We ran GGA-PBE on orthorhombic titanium orthosilicate (TiSiO4) (space group #51) and found that its softest optical mode frequency at q = 0 (negative if unstable) is -70.44 cm⁻¹. We ran GGA-PBEsol on orthorhombic CsRbPdBr5F (space group #44) and found that its calculated lowest direct bandgap is 0.711 eV.